C$_{2}$H$_{6}$Cl$_{5}$SeTa in #36, -1% equibiaxial strain in (001); HSE06+D3; maximum first-shell bond length around chlorine 2.330 Å
NaS in Cmce, +0.75% shear strain between [100] and [010]; vdW-DF-cx; computed energy gap 1.78 eV
NaBiSTe in R3m; SevenNet-0 (machine-learned potential); lowest zone-center optical phonon frequency (negative if imaginary) 53.66 cm-1
Rh4CuAl5 in P4/mmm, +2.4% biaxial strain in the (001) plane; r2SCAN meta-GGA (remark: doubtful); DOS within ~0.2 eV of E$_{F}$ 0.321 states/eV per atom
TiCu$_{2}$Al in #194; HSE06 hybrid DFT; DOS within ~0.2 eV of E$_{F}$ 0.249 states/eV per atom
MgVRh2 in Fm-3m; PBEsol+DMFT; largest screened d-shell local moment in the paramagnetic phase 0.736 Bohr magnetons; largest equal-time local magnetic moment of any d shell 1.997 Bohr magnetons; mass enhancement m*/m 1.472
Nb$_{3}$Si$_{5}$C$_{8}$ in #156, at 8 GPa; DFT (PBEsol); average volume per atom 11.3 Å³ per atom
Mg$_{2}$YSbO$_{6}$ in #146; DFT (PBEsol); single-crystal elastic constant C33 222.2 GPa; single-crystal elastic constant C44 83.97 GPa; VRH Poisson's ratio 0.271; polycrystalline longitudinal elastic wave velocity v$_{l}$ 7.044 km/s; isotropic aggregate V$_{S}$ 3.947 km/s; Debye characteristic temperature from elastic data 576.5 K
ordered SnS$_{0.5}$Se$_{0.125}$Te$_{0.375}$ in #12, +2% axial strain in the [001] direction; MACE-MPA-0 (machine-learned potential); E$_{strain}$ 1.224 meV per atom; uniaxial stress σ (positive in tension) 0.708 GPa
ordered Sn$_{0.75}$Ge$_{0.25}$O$_{2}$ in #71, -0.8% equibiaxial strain in (001); HSE06 hybrid DFT; computed minimum direct band gap 3.166 eV; median optical transition energy 11.74 eV; E$_{strain}$ 3.019 meV per atom; average of the two in-plane principal stresses (tension taken as positive) -5.061 GPa
Re₄S₂Te₃Se₃ in No. 6; r2SCAN-L; DOS within ~0.4 eV of E$_{F}$ 0.314 states/eV per atom
Sn$_{3}$S in #25, +2% equibiaxial strain in (001); SCAN (remark: doubtful: the k-mesh, or the interpolation on it, may be too coarse); DOS within ~0.2 eV of E$_{F}$ 0.370 states/eV per atom; ⟨v$_{F}$⟩ 8.029 10⁵ m/s